DFT results

With DFT (r2SCAN), we obtain for N_i in MgAl2O4 spinel (Fd-3m) a minimum N–Al interatomic distance in charge state -3 of 1.76 Å.